argon at the Σ7 (321)[-111] symmetric tilt grain boundary in body-centered cubic molybdenum, most stable site, one solute atom per 0.93 nm² by r²SCAN -> nearest Mo neighbour distance from the Ar solute 2.65 Å, Bader charge of solute Ar -0.22 e, atomic volume of the Ar solute (Voronoi) 20.2 Å³